Simulation summary

Calculations on Al on Si's site next to interstitial Ni in diamond cubic Si (Fd-3m) (charge 0, spin 1/2, about Cs symmetry, nucleus: Ni with 5 Si at 2.31 to 2.38 Å and 1 Al at 2.36 Å, part of the defect and with the most spin) with r2SCAN on HSE06 geometries yield a Voronoi spin population of the atom of 0.260 electrons.

With DFT-HSE06, we obtain for the H_i-P_Si complex in zinc-blende SiGe (an ordered alloy, charge +1, spin 1/2, about C3v symmetry, nucleus: Si with 4 Ge at 2.36 to 2.40 Å, 2.36 Å from the atom with the most spin, mean of 3 alike) (remark: this charge is never the stable one) a Voronoi spin population of the atom of 0.017 electrons, an atomic s spin population ρs (PAW sphere) of -0.001 electrons, a site-projected net spin of p character (PAW sphere) of -0.002 electrons and a d-orbital spin population in the atom's PAW sphere of 0.004 electrons.

Calculations on a N_i center in 4H-SiC (4H polytype, charge 0, spin 1/2, about Cs symmetry, nucleus: Si with 1 N at 1.71 Å and 3 C at 1.84 to 1.91 Å, 2.52 Å from the atom with the most spin, mean of 2 alike) with DFT-HSE06 yield a Voronoi spin population of the atom of 0.023 electrons, an atomic s spin population ρs (PAW sphere) of 0.008 electrons, a site-projected net spin of p character (PAW sphere) of 0.009 electrons and a d-orbital spin population in the atom's PAW sphere of 0.008 electrons.

Calculations on the C_O-C_O complex in m-HfO2 (charge -1, spin 1/2, on the O site with 4 Hf at a mean 2.20 Å and the O site with 3 Hf at a mean 2.08 Å, about C1 symmetry, nucleus: C with 1 C at 1.47 Å and 4 Hf at 2.12 to 2.35 Å, part of the defect, 1.47 Å from the atom with the most spin) with r2SCAN on HSE06 geometries yield a Voronoi spin population of the atom of 0.199 electrons.

Calculations on C on O's site in HfZrO4 (Pc) (polar orthorhombic phase, Hf and Zr in alternate (001) planes, charge -1, spin 1/2, on the O site with 2 Hf and 2 Zr at a mean 2.19 Å, about C1 symmetry, nucleus: Hf with 6 O at 2.08 to 2.31 Å and 1 C at 2.23 Å, 2.23 Å from the atom with the most spin) with r2SCAN on HSE06 geometries (remark: this charge is never the stable one) yield a Voronoi spin population of the atom of 0.040 electrons.

With DD-PBE0 on HSE06 geometries, we obtain for a S_O center in InGaZnO4 (P2/m, no. 10) (Ga and Zn ordered in rows, charge +1, spin 1/2, on the O site with 2 Ga and 2 Zn at a mean 2.03 Å, about Cs symmetry, nucleus: Ga with 3 O at 1.82 to 1.89 Å and 1 S at 2.25 Å, 2.25 Å from the atom with the most spin, mean of 2 alike) (remark: this charge is never the stable one) a Voronoi spin population of the atom of -0.006 electrons.

Calculations on a Cu_Ti center in tetragonal SrTiO3 (charge -1, spin 1, about C1 symmetry, nucleus: Ti with 6 O at 1.91 to 2.01 Å, 3.9 Å from the atom with the most spin, mean of 3 alike) with DD-PBE0 on HSE06 geometries (remark: some of the distortion may be the host's own) yield a Voronoi spin population of the atom of 0.014 electrons.

Calculations on the O_i-Sn_Si complex in alpha-quartz SiO2 (P3221, no. 154) (charge +1, spin 1/2, about C1 symmetry, nucleus: Si with 4 O at 1.60 to 1.62 Å, 4.33 Å from the atom with the most spin) with DFT-HSE06 yield a Voronoi spin population of the atom of 0.000 electrons.

With DD-PBE0 on HSE06 geometries, we obtain for Cu on Zr's site in monoclinic ZrO2 (P21/c) (charge +1, spin 1, about C1 symmetry, nucleus: Cu with 4 O at 1.80 to 1.84 Å, part of the defect, 1.84 Å from the atom with the most spin) (remark: a lower, rearranged state exists) a Voronoi spin population of the atom of 0.011 electrons.

Calculations on an As_N center in beta-Si3N4 (charge -3, spin 1/2, on the N site with 3 Si at a mean 1.74 Å, about C1 symmetry, nucleus: Si with 4 N at 1.71 to 1.75 Å, 5.29 Å from the atom with the most spin) with DFT-HSE06 (remark: this charge is never the stable one) yield a Voronoi spin population of the atom of 0.004 electrons, an atomic s spin population ρs (PAW sphere) of 0.002 electrons, a site-projected net spin of p character (PAW sphere) of 0.001 electrons and a d-orbital spin population in the atom's PAW sphere of 0.001 electrons.

Calculations on a Cr_Ga center in alpha-GaN (charge +1, spin 1, about C3v symmetry, nucleus: Ga with 4 N at 1.94 to 1.95 Å, 5.52 Å from the atom with the most spin, mean of 3 alike) with r2SCAN on HSE06 geometries yield a Voronoi spin population of the atom of 0.000 electrons.

With r2SCAN on HSE06 geometries, we obtain for the F_O-Cu_Zn complex in wurtzite ZnO (P63mc, no. 186) (charge +1, spin 1/2, about Cs symmetry, nucleus: F with 3 Zn at 2.10 to 2.12 Å, part of the defect, 2.48 Å from the atom with the most spin) a Voronoi spin population of the atom of -0.002 electrons.